DFT results

the Cs2GaAlSe4 (001) surface [C2/c] was studied in r²SCAN, where its γ_surf equals 0.19 J/m^2.